DFT (r2SCAN) predicts that a Ga atom (neighbours O at 1.84, 1.88 and 1.88 Å; H at 1.63 Å; nearest metal In at 3.01 Å; 1.62 Å from the defect) at an O vacancy holding two H (charge +2; as one H on metal and a hydroxyl; the missing O was bonded to 1 In, 1 Ga and 1 Zn; nearest metals Ga at 1.6 Å, Zn at 2.0 Å, Zn at 3.0 Å, In at 3.0 Å and In at 3.6 Å) in low-density a-InGaZnO4 (ρ = 5.24 g/cm³) (remark: not checked against measurements; a learned potential made the glass; without the cell's charged background, about 0.2 eV higher per unit of positive charge; with the core hole its sign may differ) has an initial-state Ga 1s binding energy relative to the average for gallium in the defect-free film of 0.52 eV and an initial-state gallium 1s core-electron binding energy minus that of the same atom without the defect of 0.76 eV.
DFT (r2SCAN) predicts that a Ga atom (bonded to 4 O and 1 H; to 5 O without the defect; 1.78 Å from the defect) at an O vacancy holding one H (charge -1; as H on metal; the missing O was bonded to 3 Ga; nearest metals Ga at 1.8 Å, Ga at 1.9 Å, Ga at 2.4 Å, Ga at 3.3 Å and Ga at 3.6 Å) in am-Ga2O3 (remark: not checked against measurements; a learned potential made the glass; metals trap two of the electrons, and in HSE06 such forms are almost never as stable as charge +1; without the cell's charged background, about 0.2 eV higher per unit of positive charge; with the core hole its sign may differ) has an initial-state Ga 1s binding energy relative to the average for gallium in the defect-free film of 0.49 eV and an initial-state gallium 1s core-electron binding energy minus that of the same atom without the defect of 0.58 eV.